DFT results

We ran GW (G0W0@PBE) on wurtzite MgS (P63mc) (started as wurtzite) and found that its calculated direct gap Eg,dir is 4.926 eV.
We ran PBEsol+D3 on ZnGa2Po4 (Fmm2) and found that its calculated Eg is 0.00 eV.
We ran DFT-r2SCAN on CrTa₂ZrC₄ (R3m) and found that its V/N is 11.1 Å3/atom.
We ran DFT-r2SCAN on Cu₂Pt₂Co (P3̄m1) and found that its calculated Eg is 0.00 eV.
We ran optB88-vdW on NiCoSi₂ (P2₁/m) and found that its net magnetization is 0.08 μB per atom.
We ran DFT-r2SCAN on NiIr₂Mo₃Si₃ (P3m1) (at the lattice parameters of Mo₃Co₂NiSi₃) and found that its compression modulus is 333 GPa.
When Sc₂SrS₃O (Cmc2₁) (+2.25% equibiaxial strain in (001)) is calculated with DFT-HSE06, the a is 3.715 Å, the b-axis length is 12.02 Å, the lattice parameter c is 12.68 Å, the calculated density is 3.399 g/cc, the mean NN distance is 2.398 Å and the shortest center-to-vertex distance in the Sr coordination polyhedron is 2.865 Å.
We ran mBEEF on PtRe2Se2Te4 (P-6m2) and found that its net magnetization is 0.10 μB per atom.
When GaIn₄Au₃Ba₂ (P4̄m2) is calculated with PET-OMat-S (machine-learned potential), the formation energy from the elements is -0.53 eV atom⁻¹.
We ran rSCAN on Cr₂InNaO₈ (C2/m) and found that its calculated Eg is 2.61 eV.
We ran DFT-HSE06 on AgLaCa₂S₄ (P2/m) and found that its calculated direct gap Eg,dir is 2.416 eV.
We ran mBJ on rock-salt SnTe (Fm-3m) (+1% uniaxial strain along [111]) and found that its strong-absorption onset (α = 10 μm⁻¹) is 0.822 eV, its 589 nm reflectivity is 72.81 %, its index of refraction at 589 nm is 3.049, its optical constant k at λ = 589 nm is 5.334, its index of refraction at 193 nm is 1.515 and its optical constant k at λ = 193 nm is 1.702. Measurements on unstrained SnTe (Fm-3m) find a refractive index of 6.5 (at 1000 nm, 298 K).
We ran PET-OMAD-S (machine-learned potential) on ZrLiNO (Pmmn) and found that its V/N is 10.8 Å3/atom.
When Ge₄Si₅C₃ (P3m1) is calculated with DFT-HSE06, the calculated Eg is 0.00 eV.
We ran r2SCANh on NaGaGeSe4 (I-4) and found that its calculated Eg is 3.02 eV.
When ZnCd₃S₃Te (P3m1) (at a pressure of 2 GPa) is calculated with DFT-HSE06, the calculated Eg is 0.66 eV.